{"formula": "beta-Ga2O3", "sg": "C2/m", "case": "S on O's site next to a vacancy of Ga, on the Ga site with 4 O neighbours at a mean 1.84 Å and the O site with 3 Ga neighbours at a mean 1.91 Å, net spin 1 μB at charge -2 and 0 μB at charge -3", "xc": "HSE06 + one-dimensional multiphonon theory", "remark": "one charge is never the lowest (negative U); the host also self-traps holes; from an extrapolated curve; other routes probably dominate; such values missed their lab check badly, and real capture can be far faster", "direct multiphonon-emission cross section for valence-band hole capture at 300 K, q = -3 [cm²]": 1.3e-22, "direct multiphonon-emission cross section for valence-band hole capture at 150 K, q = -3 [cm²]": 1.3e-23, "direct multiphonon-emission cross section for valence-band hole capture at 450 K, q = -3 [cm²]": 2.1e-21, "hole capture coefficient Cp at 300 K by direct multiphonon capture, initial charge state -3 [cm³/s]": 7.8e-16, "thermal activation energy of σp near 300 K, hole capture by the defect in charge state -3 [eV]": 0.15}
{"formula": "α-Al2O3", "sg": "No. 167", "case": "Ag interstitial defect, spin-polarized, total moment 1 μB at charge state 0 and 0 μB at charge state -1, not the lowest-energy structure but a metastable one at charge state 0", "xc": "HISS + one-dimensional multiphonon theory with HSE06 coupling", "remark": "one charge is never the lowest (negative U); near or past the s-wave limit, so it only shows fast capture; such values missed their lab check badly, and real capture can be far faster", "electron-capture cross section of the 0 charge state at 300 K, direct multiphonon process [cm²]": 9.1e-14}